DFT results

transition-state theory on HSE06-D3(BJ)//r2SCAN+rVV10 run on amorphous SiO₂ with 4.1 OH/nm², reaction [C5H13O2Si]* + Ru(dmbd)(CO)3 → [C5H13O2Si]Ru(dmbd)(CO)2* + CO (Ru(dmbd)(CO)3 = tricarbonyl(2,3-dimethylbutadiene)ruthenium) at a full inhibitor layer of trimethoxy(propyl)silane (bound by Si(nPr)(OMe)3 + H* → SiC5H13O2* + CH4O; 2.8 per nm²), 1.45 nm² cell, gas at 10 Pa (remark: not checked against measurements; one patch of a glass that a learned potential made; the slab has a lower form; with estimated vibrations) finished: Arrhenius activation energy referenced to the adsorbed state at 250 °C = 2.12 eV, common logarithm of the forward reaction rate coefficient (per second, from the adsorbed state) at 250 °C = -9.3, common logarithm of the rate coefficient for the reverse process (per second) at 250 °C = 9.7, log10 of the fraction of impinging molecules that react at 250 °C = -23.0
DD-PBE0 + transition-state theory with r2SCAN prefactors run on H interstitial in amorphous In-Zn-O (In:Zn = 2:1), 168-atom sample no. 6 (remark: a learned potential made the glass; the activation energy is too high, to judge by measurements) finished: lg(D / cm² s⁻¹) at 100 °C for q = +1 = -15.2, lg(D / cm² s⁻¹) at 200 °C for q = +1 = -12.5, lg(D / cm² s⁻¹) at 300 °C for q = +1 = -10.6, lg(D / cm² s⁻¹) at 400 °C for q = +1 = -9.4
harmonic transition-state theory on optB88-vdW//rev-vdW-DF2 run on MoOCl₄(a) → MoCl₄(a) + O(a) on the Mo(321) facet (remark: the same calculation in rev-vdW-DF2 missed its lab check on barriers; it probably has a faster way to split; only an estimate, as no saddle converged; further bonds break past the saddle) finished: log₁₀ of the forward rate constant kf (s⁻¹) at 200 °C = 9.8, log₁₀ of the forward rate constant kf (s⁻¹) at 300 °C = 10.2, log₁₀ of the forward rate constant kf (s⁻¹) at 400 °C = 10.6, log10 of the site-normalized backward rate constant in s⁻¹ at unit coverages, 300 °C = 4.1, log10 of the reactive sticking coefficient at 300 °C = 0.0
transition-state theory with Eckart tunneling on ωB97M-V//ωB97X-D3(BJ) run on gas-phase reaction between MoO₂F₂ and CH₃OH yielding the addition product MoO(CH₃O)(OH)F₂ (remark: not checked against measurements; may be far slower at low pressure) finished: log10 k_HPL at 100 °C (k in cm³/molecule/s) = -20.7, log10 k_HPL at 200 °C (k in cm³/molecule/s) = -19.5, log10 k_HPL at 300 °C (k in cm³/molecule/s) = -18.7, log10 k_HPL at 400 °C (k in cm³/molecule/s) = -18.0
DFT (LDA) run on TiO₂:Mg,Ta (rutile, 4 Mg_Ti + 8 Ta_Ti in 12 f.u.), lowest arrangement found, stress-free, space group P42/mnm, the ideal rutile cell's axes a ≤ b, single domain at 0 K and fixed strain (remark: the same calculation in r2SCAN+rVV10 missed its lab check; undoped rutile TiO2 comes out much too soft) finished: differential permittivity along c averaged over fields from −1 to +1 MV/cm = 30.2, field-induced polarization at 1 MV/cm along the c axis = 2.58 μC/cm², stored energy density at 1 MV/cm along the c axis = 1.29 J/cm³
scalar-relativistic CCSD(T) run on free pair of neutral sodium and ruthenium atoms, lowest electronic state found, head-on collision, by centre-of-mass energy (remark: not checked against measurements) finished: minimum internuclear distance at a collision energy of 1000 eV = 0.4926 Å, minimum internuclear distance at a collision energy of 3000 eV = 0.3242 Å
harmonic transition-state theory on rev-vdW-DF2 run on reaction Ru(CH2CHCH2)(CH2CCH2)(cod)* → Ru(CH2CHCH2)(cod)* + CH2CCH2* on Ru(0001), cod: 1,5-cyclooctadiene (remark: this method missed its lab check on barriers; the barrier may be far too high, as the path may not begin at the reactant's lowest pose) finished: log10 of the site-normalized backward rate constant in s⁻¹ at unit coverages, 300 °C = 4.1
r2SCAN on r2SCAN+rVV10 geometries run on bare RuAl(110), N atom (in C6H15NSi; bonded to 2 C and Si) of reacted SiH3(NiPr2) (split into C6H15NSi (on Al and Ru) and 2 × H (on Ru)), coverage 1.00 per nm² (remark: other products may be lower) finished: ground-state Bader charge of N = -1.50 e, Bader charge of N with the core hole (hole charge included) = -1.32 e, ΔN_Bader of the adsorbate (core-hole state minus ground state, overestimates charge transfer) = 0.68
rev-vdW-DF2 run on Pt(MeCp)(CH3)3 adsorbed on Pt(111) (remark: this method missed its lab check on binding energies) finished: G_ads (harmonic), 10 Pa, 200 °C = -0.03 eV, G_ads (harmonic), 10 Pa, 300 °C = 0.27 eV, G_ads (harmonic), 10 Pa, 400 °C = 0.57 eV
ωB97X-D3(BJ) run on gaseous SiHI2 finished: μ_tot = 0.62 D
RPBE-D3//r2SCAN+rVV10 run on RuCpEt(CO)2 adsorbed on amorphous Si2N2O with 1.7 NH2, 3.4 OH and 3.4 NH per nm², coverage 0.85 per nm², intact (remark: not checked against measurements; one small patch, and a learned potential made the glass; the surface is metastable, as it has a lower form) finished: E_ads (negative for stable adsorption) = -0.81 eV
DFT-PBEsol run on diffusion of the Al vacancy along the coincidence interface of RuAl(110) with Ti(0001), matched at 10:18 surface cells, rotated by 5.3°, Ti strained by -2.2% and -4.2% (remark: the same calculation in r2SCAN missed its lab check; an idealized interface; metastable, as the host can rebuild around the defect; not relaxed in its magnetic state) finished: E_seg relative to the same defect in bulk RuAl (negative = bound) = -0.85 eV
DFT-r2SCAN run on amorphous indium gallium zinc oxide with an atomic ratio of In:Ga:Zn = 2:1:1, In atom (bonded to 6 O; 3.20 Å from the defect) at interstitial H (charge -1; as a hydroxyl; nearest metals In at 2.5 Å, Zn at 2.6 Å, Ga at 2.6 Å, In at 2.6 Å and In at 3.0 Å) (remark: not checked against measurements; a learned potential made the glass; it may ionize in a larger cell; metals trap two of the electrons, and in HSE06 such forms are almost never as stable as charge +1; includes a lasting rearrangement of the glass; without the cell's charged background, about 0.2 eV higher per unit of positive charge; with the core hole its sign may differ) finished: initial-state In 1s binding energy relative to the average for indium in the defect-free film = -0.06 eV, change in the atom's initial-state In 1s binding energy on introducing the defect = -0.32 eV
ωB97X-D3(BJ) run on the transition state of the gas-phase protolysis Si(CH3)3(N(CH3)2) + HI → SiI(CH3)3 + HN(CH3)2, singlet path, step 2 of 2 finished: imaginary-mode wavenumber (magnitude) = 103 cm^-1, q_Hirshfeld (first reactant fragment) = 0.20 e
r2SCAN+rVV10 run on SiCl₄ adsorbed on a bare GaP(110) slab, coverage 0.80 per nm², intact (remark: at best metastable, as a reacted form is lower in r2SCAN+rVV10) finished: smallest interatomic distance between non-bonded adsorbate Cl and surface Ga atoms = 3.03 Å, largest-magnitude change in Si-Cl bond length on adsorption (signed) = 0.017 Å
rev-vdW-DF2 run on Co overlayer of adatoms on Si-terminated CoSi₂(111), 1.12 nm² cell (remark: not checked against measurements) finished: integral formation energy per adsorbate at 0.9 nm⁻², Co(s) reference = -0.24 eV, integral formation energy per adsorbate at 2.7 nm⁻², Co(s) reference = -0.12 eV, integral formation energy per adsorbate at 5.4 nm⁻², Co(s) reference = -0.01 eV, integral formation energy per adsorbate at 8.1 nm⁻², Co(s) reference = 0.09 eV